First-principles data

## a-InGaZnO<sub>4</sub> (low density, 5.53 g/cc), O atom (bonded to 1 In and 2 Ga; to 1 In and 3 Ga without the defect; 3.32 Å from the defect) at an O vacancy (charge +2; the missing O was bonded to 2 Ga and 1 Zn; nearest metals Ga at 1.8 Å, Zn at 2.0 Å, Ga at 2.1 Å, Ga at 3.3 Å and Ga at 3.7 Å)
r2SCAN meta-GGA results
remark: not checked against measurements; a learned potential made the glass; without the cell's charged background, about 0.2 eV higher per unit of positive charge; with the core hole its sign may differ
initial-state O 1s binding-energy shift (relative to its element's mean in the defect-free film): 0.34 eV
initial-state O 1s binding-energy shift (relative to the same atom without the defect): -0.06 eV